Relaxed structures from a DFT study of cyclo[C(CH3)CH2CH2CH2CH2] adsorbed on Al-terminated D023-ZrAl3(110)

They can include metastable forms and reference structures, such as a clean host or a free molecule. Learned potentials proposed many of the starting structures, and made any amorphous part.

A slab (Al66C6H11Zr18), relaxed in rev-vdW-DF2 with the first 48 atoms held:
101
Lattice="12.1265 0 0 -0.2084 12.1247 0 0 0 25" pbc="T T F"
Al 6.063 0 6
Al 0.993 1.01 6
Al 8.05 2.021 6
Al 2.979 3.031 6
Al 10.036 4.042 6
Al 4.966 5.052 6
Al -0.104 6.062 6
Al 6.952 7.073 6
Al 1.882 8.083 6
Al 8.938 9.094 6
Al 3.869 10.104 6
Al 10.925 11.114 6
Al 3.529 0.505 7.417
Zr 10.662 1.439 7.417
Zr 5.437 2.602 7.417
Al 0.444 3.537 7.417
Al 7.502 4.546 7.417
Zr 2.508 5.481 7.417
Zr 9.41 6.644 7.417
Al 4.416 7.579 7.417
Al 11.474 8.588 7.417
Zr 6.481 9.523 7.417
Zr 1.256 10.685 7.417
Al 8.389 11.62 7.417
Al 6.063 0 8.834
Al 0.993 1.01 8.834
Al 8.05 2.021 8.834
Al 2.979 3.031 8.834
Al 10.036 4.042 8.834
Al 4.966 5.052 8.834
Al -0.104 6.062 8.834
Al 6.952 7.073 8.834
Al 1.882 8.083 8.834
Al 8.938 9.094 8.834
Al 3.869 10.104 8.834
Al 10.925 11.114 8.834
Zr 3.451 0.581 10.25
Al 10.584 1.516 10.25
Al 5.515 2.525 10.25
Zr 0.522 3.46 10.25
Zr 7.423 4.623 10.25
Al 2.43 5.558 10.25
Al 9.488 6.567 10.25
Zr 4.495 7.502 10.25
Zr 11.396 8.665 10.25
Al 6.403 9.599 10.25
Al 1.334 10.608 10.25
Zr 8.467 11.543 10.25
Al 8.052 2.019 11.586
Al 10.035 4.036 11.583
Al 12.019 6.063 11.584
Al 1.881 8.086 11.585
Al 3.863 10.103 11.581
Al 5.855 12.121 11.583
Al 1.013 1.032 11.747
Al 2.985 3.037 11.683
Al 4.985 5.072 11.723
Al 6.939 7.059 11.72
Al 8.949 9.104 11.719
Al 10.915 11.103 11.714
Zr 10.655 1.432 13.044
Zr 5.456 2.59 13.041
Zr 2.496 5.5 13.042
Zr 9.416 6.626 13.047
Zr 6.463 9.527 13.045
Zr 1.249 10.682 13.052
Al 3.413 0.598 13.446
Al 0.534 3.429 13.425
Al 7.443 4.602 13.419
Al 4.476 7.518 13.421
Al 11.407 8.642 13.411
Al 8.442 11.553 13.407
Al 8.064 2.013 14.234
Al 10.051 4.025 14.23
Al 12.018 6.053 14.231
Al 1.876 8.095 14.232
Al 3.857 10.115 14.223
Al 5.845 12.121 14.229
Al 3.029 3.085 14.468
Al 4.984 5.066 14.541
Al 6.939 7.058 14.538
Al 8.94 9.096 14.526
Al 10.897 11.089 14.515
Al 0.966 1.004 14.814
H 3.661 0.02 16.538
H 0.323 3.397 16.739
H 1.73 10.602 16.707
C 0.999 1.31 16.859
H 11.127 2.217 16.867
H 3.004 2.313 16.868
H 11.699 11.583 17.117
C 0.028 2.439 17.2
C 2.406 1.562 17.427
C 3.088 0.185 17.468
C 1.719 11.283 17.576
C 0.428 12.121 17.573
H 3.805 0.105 18.298
H -0.003 2.594 18.297
H 2.305 1.971 18.454
H 1.797 10.654 18.475
H 0.326 0.231 18.612

A slab (Al66C6H11Zr18), relaxed in rev-vdW-DF2 with the first 48 atoms held:
101
Lattice="12.1265 0 0 -0.2084 12.1247 0 0 0 25" pbc="T T F"
Al 6.063 0 6
Al 0.993 1.01 6
Al 8.05 2.021 6
Al 2.979 3.031 6
Al 10.036 4.042 6
Al 4.966 5.052 6
Al -0.104 6.062 6
Al 6.952 7.073 6
Al 1.882 8.083 6
Al 8.938 9.094 6
Al 3.869 10.104 6
Al 10.925 11.114 6
Al 3.529 0.505 7.417
Zr 10.662 1.439 7.417
Zr 5.437 2.602 7.417
Al 0.444 3.537 7.417
Al 7.502 4.546 7.417
Zr 2.508 5.481 7.417
Zr 9.41 6.644 7.417
Al 4.416 7.579 7.417
Al 11.474 8.588 7.417
Zr 6.481 9.523 7.417
Zr 1.256 10.685 7.417
Al 8.389 11.62 7.417
Al 6.063 0 8.834
Al 0.993 1.01 8.834
Al 8.05 2.021 8.834
Al 2.979 3.031 8.834
Al 10.036 4.042 8.834
Al 4.966 5.052 8.834
Al -0.104 6.062 8.834
Al 6.952 7.073 8.834
Al 1.882 8.083 8.834
Al 8.938 9.094 8.834
Al 3.869 10.104 8.834
Al 10.925 11.114 8.834
Zr 3.451 0.581 10.25
Al 10.584 1.516 10.25
Al 5.515 2.525 10.25
Zr 0.522 3.46 10.25
Zr 7.423 4.623 10.25
Al 2.43 5.558 10.25
Al 9.488 6.567 10.25
Zr 4.495 7.502 10.25
Zr 11.396 8.665 10.25
Al 6.403 9.599 10.25
Al 1.334 10.608 10.25
Zr 8.467 11.543 10.25
Al 6.063 0.004 11.582
Al 8.055 2.022 11.581
Al 10.037 4.039 11.584
Al -0.101 6.062 11.584
Al 1.883 8.088 11.583
Al 3.866 10.105 11.586
Al 1.003 1.022 11.714
Al 2.969 3.021 11.719
Al 4.979 5.066 11.72
Al 6.933 7.053 11.723
Al 8.933 9.088 11.682
Al 10.905 11.093 11.747
Zr 5.454 2.597 13.045
Zr 2.502 5.498 13.047
Zr 9.422 6.624 13.042
Zr 6.462 9.535 13.041
Zr 1.263 10.693 13.044
Zr 10.669 1.443 13.052
Al 3.475 0.571 13.407
Al 0.511 3.483 13.41
Al 7.442 4.606 13.421
Al 4.475 7.523 13.418
Al 11.383 8.696 13.426
Al 8.505 11.526 13.445
Al 6.073 0.004 14.229
Al 8.061 2.009 14.223
Al 10.041 4.029 14.232
Al -0.1 6.071 14.231
Al 1.867 8.1 14.229
Al 3.854 10.111 14.234
Al 1.02 1.036 14.516
Al 2.978 3.029 14.527
Al 4.979 5.067 14.538
Al 6.934 7.058 14.541
Al 8.889 9.039 14.468
Al 10.951 11.123 14.813
H 8.213 11.997 16.512
H 10.072 1.489 16.717
H 11.665 8.753 16.74
H 8.951 9.728 16.854
H 0.818 9.979 16.875
C 10.914 10.812 16.857
H 0.136 0.587 17.125
C 11.924 9.721 17.203
C 9.515 10.504 17.416
C 8.778 11.852 17.451
C 11.428 0.013 17.577
C 10.104 0.799 17.578
H 11.955 9.565 18.3
H 8.046 11.902 18.27
H 9.623 10.099 18.444
H 9.994 1.414 18.483
H 11.535 11.913 18.616

A slab (Al66C6H11Zr18), relaxed in rev-vdW-DF2 with the first 48 atoms held:
101
Lattice="12.1265 0 0 -0.2084 12.1247 0 0 0 25" pbc="T T F"
Al 6.063 0 6
Al 0.993 1.01 6
Al 8.05 2.021 6
Al 2.979 3.031 6
Al 10.036 4.042 6
Al 4.966 5.052 6
Al -0.104 6.062 6
Al 6.952 7.073 6
Al 1.882 8.083 6
Al 8.938 9.094 6
Al 3.869 10.104 6
Al 10.925 11.114 6
Al 3.529 0.505 7.417
Zr 10.662 1.439 7.417
Zr 5.437 2.602 7.417
Al 0.444 3.537 7.417
Al 7.502 4.546 7.417
Zr 2.508 5.481 7.417
Zr 9.41 6.644 7.417
Al 4.416 7.579 7.417
Al 11.474 8.588 7.417
Zr 6.481 9.523 7.417
Zr 1.256 10.685 7.417
Al 8.389 11.62 7.417
Al 6.063 0 8.834
Al 0.993 1.01 8.834
Al 8.05 2.021 8.834
Al 2.979 3.031 8.834
Al 10.036 4.042 8.834
Al 4.966 5.052 8.834
Al -0.104 6.062 8.834
Al 6.952 7.073 8.834
Al 1.882 8.083 8.834
Al 8.938 9.094 8.834
Al 3.869 10.104 8.834
Al 10.925 11.114 8.834
Zr 3.451 0.581 10.25
Al 10.584 1.516 10.25
Al 5.515 2.525 10.25
Zr 0.522 3.46 10.25
Zr 7.423 4.623 10.25
Al 2.43 5.558 10.25
Al 9.488 6.567 10.25
Zr 4.495 7.502 10.25
Zr 11.396 8.665 10.25
Al 6.403 9.599 10.25
Al 1.334 10.608 10.25
Zr 8.467 11.543 10.25
Al 8.046 2.021 11.584
Al 10.034 4.045 11.584
Al 12.017 6.061 11.582
Al 1.883 8.079 11.582
Al 3.871 10.103 11.585
Al 5.853 12.12 11.583
Al 1.013 1.031 11.723
Al 2.967 3.018 11.72
Al 4.977 5.063 11.719
Al 6.942 7.061 11.715
Al 8.959 9.115 11.747
Al 10.931 11.121 11.681
Zr 10.65 1.46 13.041
Zr 5.444 2.585 13.047
Zr 2.492 5.486 13.046
Zr 6.474 9.515 13.045
Zr 1.275 10.674 13.041
Zr 9.404 6.641 13.051
Al 3.471 0.561 13.418
Al 0.504 3.478 13.421
Al 7.436 4.6 13.408
Al 4.471 7.512 13.408
Al 11.359 8.684 13.446
Al 8.481 11.512 13.428
Al 8.046 2.012 14.232
Al 10.031 4.055 14.232
Al 12.011 6.076 14.224
Al 1.873 8.08 14.229
Al 3.882 10.097 14.234
Al 5.87 12.109 14.229
Al 1.012 1.026 14.54
Al 2.967 3.017 14.537
Al 4.97 5.055 14.527
Al 6.928 7.046 14.517
Al 10.976 11.172 14.468
Al 8.916 9.083 14.814
H 11.771 8.512 16.49
H 10.313 6.722 16.723
H 10.784 10.693 16.828
H 7.988 11.362 16.756
C 8.957 9.395 16.857
H 6.848 10.007 16.89
H 8.041 7.379 17.139
C 7.836 10.37 17.216
C 11.202 8.601 17.433
C 10.319 9.857 17.399
C 10.211 7.412 17.578
C 8.808 8.045 17.583
H 11.943 8.638 18.245
H 7.796 10.514 18.314
H 10.18 10.258 18.425
H 10.396 6.822 18.487
H 8.478 8.238 18.624

A slab (Al66C6H11Zr18), relaxed in rev-vdW-DF2 with the first 48 atoms held:
101
Lattice="12.1265 0 0 -0.2084 12.1247 0 0 0 25" pbc="T T F"
Al 6.063 0 6
Al 0.993 1.01 6
Al 8.05 2.021 6
Al 2.979 3.031 6
Al 10.036 4.042 6
Al 4.966 5.052 6
Al -0.104 6.062 6
Al 6.952 7.073 6
Al 1.882 8.083 6
Al 8.938 9.094 6
Al 3.869 10.104 6
Al 10.925 11.114 6
Al 3.529 0.505 7.417
Zr 10.662 1.439 7.417
Zr 5.437 2.602 7.417
Al 0.444 3.537 7.417
Al 7.502 4.546 7.417
Zr 2.508 5.481 7.417
Zr 9.41 6.644 7.417
Al 4.416 7.579 7.417
Al 11.474 8.588 7.417
Zr 6.481 9.523 7.417
Zr 1.256 10.685 7.417
Al 8.389 11.62 7.417
Al 6.063 0 8.834
Al 0.993 1.01 8.834
Al 8.05 2.021 8.834
Al 2.979 3.031 8.834
Al 10.036 4.042 8.834
Al 4.966 5.052 8.834
Al -0.104 6.062 8.834
Al 6.952 7.073 8.834
Al 1.882 8.083 8.834
Al 8.938 9.094 8.834
Al 3.869 10.104 8.834
Al 10.925 11.114 8.834
Zr 3.451 0.581 10.25
Al 10.584 1.516 10.25
Al 5.515 2.525 10.25
Zr 0.522 3.46 10.25
Zr 7.423 4.623 10.25
Al 2.43 5.558 10.25
Al 9.488 6.567 10.25
Zr 4.495 7.502 10.25
Zr 11.396 8.665 10.25
Al 6.403 9.599 10.25
Al 1.334 10.608 10.25
Zr 8.467 11.543 10.25
Al 8.046 2.022 11.585
Al 10.035 4.044 11.587
Al 12.016 6.062 11.588
Al 1.882 8.079 11.584
Al 3.872 10.102 11.583
Al 5.855 12.119 11.583
Al 1.012 1.032 11.723
Al 2.966 3.018 11.72
Al 4.976 5.063 11.719
Al 6.944 7.064 11.707
Al 8.961 9.115 11.747
Al 10.931 11.122 11.679
Zr 10.649 1.459 13.043
Zr 5.442 2.584 13.045
Zr 2.489 5.487 13.048
Zr 9.402 6.638 13.049
Zr 6.478 9.514 13.049
Zr 1.277 10.674 13.036
Al 3.47 0.562 13.421
Al 0.5 3.48 13.42
Al 7.436 4.594 13.405
Al 4.47 7.512 13.409
Al 11.364 8.678 13.424
Al 8.484 11.507 13.448
Al 8.045 2.01 14.233
Al 10.028 4.056 14.237
Al 12.004 6.078 14.238
Al 1.872 8.082 14.232
Al 3.88 10.098 14.23
Al 5.869 12.111 14.228
Al 1.01 1.025 14.54
Al 2.965 3.018 14.537
Al 4.967 5.052 14.524
Al 6.926 7.04 14.499
Al 10.979 11.163 14.456
Al 8.925 9.066 14.825
H 6.477 10.404 16.617
H 11.184 8.291 16.817
H 6.341 8.123 16.872
C 9.188 9.22 16.872
H 11.224 10.065 16.852
H 8.665 11.389 16.86
H 8.524 7.101 17.094
C 10.673 9.18 17.225
C 8.49 10.469 17.447
C 7 10.102 17.541
C 8.42 8.086 17.584
C 6.956 8.559 17.683
H 10.805 9.169 18.326
H 6.497 10.617 18.373
H 8.895 10.66 18.462
H 8.842 7.969 18.603
H 6.489 8.234 18.625

A slab (Al66C6H11Zr18), relaxed in rev-vdW-DF2 with the first 48 atoms held:
101
Lattice="12.1265 0 0 -0.2084 12.1247 0 0 0 25" pbc="T T F"
Al 6.063 0 6
Al 0.993 1.01 6
Al 8.05 2.021 6
Al 2.979 3.031 6
Al 10.036 4.042 6
Al 4.966 5.052 6
Al -0.104 6.062 6
Al 6.952 7.073 6
Al 1.882 8.083 6
Al 8.938 9.094 6
Al 3.869 10.104 6
Al 10.925 11.114 6
Al 3.529 0.505 7.417
Zr 10.662 1.439 7.417
Zr 5.437 2.602 7.417
Al 0.444 3.537 7.417
Al 7.502 4.546 7.417
Zr 2.508 5.481 7.417
Zr 9.41 6.644 7.417
Al 4.416 7.579 7.417
Al 11.474 8.588 7.417
Zr 6.481 9.523 7.417
Zr 1.256 10.685 7.417
Al 8.389 11.62 7.417
Al 6.063 0 8.834
Al 0.993 1.01 8.834
Al 8.05 2.021 8.834
Al 2.979 3.031 8.834
Al 10.036 4.042 8.834
Al 4.966 5.052 8.834
Al -0.104 6.062 8.834
Al 6.952 7.073 8.834
Al 1.882 8.083 8.834
Al 8.938 9.094 8.834
Al 3.869 10.104 8.834
Al 10.925 11.114 8.834
Zr 3.451 0.581 10.25
Al 10.584 1.516 10.25
Al 5.515 2.525 10.25
Zr 0.522 3.46 10.25
Zr 7.423 4.623 10.25
Al 2.43 5.558 10.25
Al 9.488 6.567 10.25
Zr 4.495 7.502 10.25
Zr 11.396 8.665 10.25
Al 6.403 9.599 10.25
Al 1.334 10.608 10.25
Zr 8.467 11.543 10.25
Al 8.053 2.019 11.587
Al 10.034 4.036 11.588
Al 12.019 6.062 11.583
Al 1.881 8.087 11.585
Al 3.863 10.104 11.588
Al 5.857 12.122 11.585
Al 1.015 1.032 11.746
Al 2.987 3.038 11.678
Al 4.987 5.072 11.722
Al 6.94 7.06 11.72
Al 8.95 9.105 11.72
Al 10.916 11.107 11.705
Zr 5.455 2.592 13.044
Zr 2.497 5.501 13.034
Zr 9.417 6.625 13.047
Zr 6.462 9.529 13.046
Zr 1.249 10.68 13.041
Zr 10.662 1.429 13.056
Al 3.419 0.594 13.441
Al 0.542 3.425 13.449
Al 7.444 4.603 13.418
Al 4.474 7.521 13.417
Al 11.407 8.641 13.411
Al 8.435 11.558 13.4
Al 8.064 2.015 14.238
Al 10.051 4.025 14.237
Al -0.103 6.052 14.23
Al 1.875 8.096 14.232
Al 3.849 10.116 14.237
Al 5.844 12.121 14.234
Al 3.025 3.082 14.463
Al 4.982 5.07 14.533
Al 6.939 7.059 14.535
Al 8.937 9.095 14.524
Al 10.885 11.089 14.493
Al 0.992 0.985 14.831
H 0.447 3.727 16.485
H 2.747 3.556 16.737
C 1.114 0.915 16.896
H 3.328 1.203 16.908
H 1.473 10.913 16.92
H 11.201 1.801 17.032
H 11.849 11.186 17.017
C 0.705 11.589 17.33
C 2.424 1.49 17.472
C 0.064 1.852 17.519
C 0.69 3.252 17.453
C 2.218 3.017 17.555
H 0.312 3.924 18.238
H 0.739 11.517 18.436
H 2.559 1.09 18.497
H 2.651 3.434 18.477
H 12.04 1.557 18.579
